Q: What does MS1 give for Hg-site Nb in cinnabar-type mercury selenide (1 out of 12) (remark: doubtful: the moment doesn't fit the electron count, so bands are partly filled on this k-mesh)?
A: The M_tot per cell is 0.555 μ_B and the largest single-site spin moment (m_max) is 0.495 μ_B.

Task: estimate the DFT (PBEsol) result for a thin (111)-oriented layer of Rh3Ta (t ≈ 11 Å, outermost Rh atoms replaced with Co).
Answer: WF 4.83 eV